transition-state theory on rev-vdW-DF2//r²SCAN+rVV10 gives the etch step (*Si)2(*SiH)SiH + HF(g) → (*Si)2(*SiH)SiF + H2(g) (HF replacing H) on H-terminated Si(100)-(2×1), one H per dimer atom (1.18 nm² cell) (remark: r2SCAN+rVV10 missed its lab check on barriers) a log10 of the reaction rate per free site (s⁻¹) from the gas at 1 Torr and 25 °C of -13.6, a log10 of the reaction rate per free site (s⁻¹) from the gas at 1 Torr and 250 °C of -6.3, a log10 of the reaction rate per free site (s⁻¹) from the gas at 1 Torr and 600 °C of -2.4, a base-10 logarithm of the forward rate constant in s⁻¹ at 25 °C, with the adsorbed state as the initial state of -7.3 and a base-10 logarithm of the forward rate constant in s⁻¹ at 250 °C, with the adsorbed state as the initial state of 1.0.